Computed values

| compound | case | theory | remark | minimum energy thermochemically required for the reaction at 0 K [eV] |
|---|---|---|---|---|
| the gas-phase dissociative ionization e⁻ + InMe3(PH3) → InMe3⁺ + PH3 + 2 e⁻ | - | PBE0-D3(BJ)//ωB97X-D3(BJ) | not checked against measurements | 8.23 |
| gas-phase dissociative electron attachment e⁻ + SeH(NEtMe) → Se(NEtMe)⁻ + H | - | r2SCAN-D4//ωB97X-D3(BJ) | not checked against measurements | 1.24 |
| the gas-phase dissociative ionization e⁻ + Me-amd → CH3NC(CH3)NCH2 + H⁺ + 2 e⁻ | parent molecule: the neutral radical of the N,N'-dimethylacetamidinato ligand | B2GP-PLYP-D3(BJ)//ωB97X-D3(BJ) | not checked against measurements | 15.17 |
| gas-phase ion-pair formation e⁻ + SnMe3(tBu) → SnMe3⁻ + tBu⁺ + e⁻ | - | ωB97M-V//ωB97X-D3(BJ) | not checked against measurements | 7.65 |
| F⁻ production by DEA to gas-phase CH3CF3 with CH3CF2 as the neutral fragment | parent molecule: 1,1,1-trifluoroethane | PBE0-D3(BJ)//ωB97X-D3(BJ) | not checked against measurements | 2.05 |
| gas-phase dissociative electron attachment e⁻ + Ir(EtCp)(CO)2 → Ir(EtCp)(CO)⁻ + CO | - | r2SCAN-D4//ωB97X-D3(BJ) | not checked against measurements | 1.51 |
| gas-phase electron-impact dissociative ionization e + TaCl2(NH2) → TaCl2⁺ + NH2 + 2e | - | PBE0-D3(BJ)//ωB97X-D3(BJ) | not checked against measurements; a ground state's spin is unsure | 12.09 |
| the gas-phase dissociative ionization e⁻ + SbMe2(NCO) → SbMe(NCO) + CH3⁺ + 2 e⁻ | - | r2SCAN-D4//ωB97X-D3(BJ) | not checked against measurements | 12.46 |
| ionizing electron–SnH2(NH2) collision producing SnH2 + NH2⁺ + 2e in the gas phase | - | r2SCAN-D4//ωB97X-D3(BJ) | not checked against measurements | 13.23 |
| gas-phase dissociative ionization e⁻ + GeMe3(OPh) → GeMe3 + OPh⁺ + 2 e⁻ | - | PBE0-D3(BJ)//ωB97X-D3(BJ) | not checked against measurements | 11.93 |
| gas-phase ion-pair formation e⁻ + HfCl3(NEtMe) → HfCl2(NEtMe)⁺ (rearranged) + Cl⁻ + e⁻ | - | r2SCAN-D4//ωB97X-D3(BJ) | not checked against measurements | 8.17 |
| gas-phase dissociative ionization e⁻ + ScCl2(OEt) → ScCl2⁺ + OEt + 2 e⁻ | - | CCSD(T)//ωB97X-D3(BJ) | not checked against measurements; a structure keeps a stray imaginary mode | 12.45 |